We ran transition-state theory on optB88-vdW//r²SCAN+rVV10 on SiH4 adsorbed on amorphous SiO2 surface with an OH density of 4.1 nm⁻² (lateral cell area 1.45 nm², under 10 Pa of gas) (remark: not checked against measurements; one patch of a glass that a learned potential made; the slab has a lower form) and found that its log10 of the equilibrium fractional coverage by the intact molecule, ignoring reactions (250 °C) is -6.4.